We ran ωB97X-D3(BJ) on the gas-phase insertion SiH3N(CH3)2 + SiHCl → CH3N(CH3)SiH2SiH2Cl and found that its Hirshfeld charge on the less positive Si at the reaction site in the product is 0.22 e and its Hirshfeld charge on the more positive Si at the reaction site in the product is 0.27 e.